Calculated properties

HISS run on GaS2 [P-1, #2], ultrathin sheet, 1L finished: ionization potential = 6.1 eV
HSEsol+SOC run on CuBiO3, thin (001)-oriented layer, approximately 13 Å thick, indexed in the ordered unit cell, with Sb on the outermost Bi sites finished: ionization potential = 6.9 eV
optB86b-vdW run on NaICl2(11-20) slab [P63/mmc, #194], slab thickness = 10.9 Å finished: ionization potential = 6.0 eV
r²SCAN run on Mg2NiO3 [P-3m1], (11-20) surface, 7.5 Å film finished: ionization potential = 4.1 eV
TM run on AgBSe2, thin (110)-oriented layer, approximately 8 Å thick, indexed in the ordered unit cell, with Te on the outermost Se sites finished: ionization potential = 5.2 eV
HISS run on Zr2Sn3S5Se5 [Cm], sheet, 1 layer finished: ionization potential = 7.0 eV
r2SCAN+SOC run on copper(II) tantalate(001) slab [P-1, #2], slab thickness = 5.9 Å (remark: not the ground state) finished: ionization potential = 5.6 eV
PBEsol run on Na2PtTe2(010) slab [Cmc21, #36], slab thickness = 11.4 Å finished: ionization potential = 4.4 eV
HSE06 run on Sn2PtS6, neutral Sn-on-S antisite (Sn_S) (next to 3 Sn) in a sheet, 27-atom host supercell (remark: doubtful) finished: ionization potential = 6.1 eV
r²SCAN run on Ga6Te4SeS, neutral missing Te atom (v_Te) (site 4 of 4) in a sheet, 60-atom host supercell (remark: doubtful) finished: ionization potential = 5.6 eV
HSE06 run on SrCuCo2F8(010) slab [Cmmm, #65], slab thickness = 10.8 Å finished: ionization potential = 6.9 eV
PBEsol run on Fr3FeF6(110) slab [Fm-3m, #225], slab thickness = 6.8 Å finished: ionization potential = 4.8 eV